Calculated properties

Crystal, Symmetry, Case, Functional, Remark, Result
RuLaBN(100) surface, P4/nmm, "outermost layer RuLaBN, subsurface RuLaBN", r2SCAN meta-GGA, -, half the trace of the surface stress tensor (tensile positive) 2.1 N/m
SrBa2As4, Fdd2, "As-site N, 16b (0.09 0.33 1.0), allowed μi giving the lowest defect E_form", r2SCAN+rVV10 with HSE06 band edges, -, defect formation energy at the valence band maximum (q = +2) 2.24 eV; defect formation energy at the valence band maximum (q = +1) 2.06 eV; defect formation energy at the valence band maximum (q = 0) 2.36 eV
Al14Ca11O32, C2, "Ca-site La, 4c site (0.13, 0.36, 0.39)", r2SCAN with HSE06 band edges, further charges may be stable, unpaired electron count at charge +1 0.00; unpaired electron count at charge 0 1
Sr2MgMoO6, I4/m, interstitial H, r2SCAN with HSE06 band edges, further charges may be stable, "zero-phonon line for hole capture in charge state 0 2.83 eV; dFC (hole capture, initial charge state 0) 0.87 eV; average phonon energy ⟨ħω⟩ for hole trapping at a defect of charge 0 76 meV; lower bound on the HR factor for hole capture at charge 0 11.5; classical activation energy for non-radiative capture of a hole by the defect with charge 0 1.10 eV; emission maximum assuming radiative hole capture by a center of charge 0 1.96 eV"